Calculated properties

We ran transition-state theory on r2SCAN+rVV10 on (diisopropylamino)silane adsorbed on a full inhibitor layer of butanethiol (bound by BuSH → C4H9* + S* + ½ H2; 2.7 per nm²) on bare W(110) slab (supercell area 1.48 nm², p_gas = 10 Pa) (remark: not checked against measurements; the inhibitors move aside, over an unknown barrier; with estimated vibrations) and found that its log10 θeq of the intact molecule at 250 °C, neglecting reactions is -0.9.